W (Im-3m), freestanding (111) thin film (t = 1.83 nm), 20 ML thick | RPBE on rescaled r²SCAN geometries (remark: this method missed its lab check on elements' work functions) | work function 4.04 eV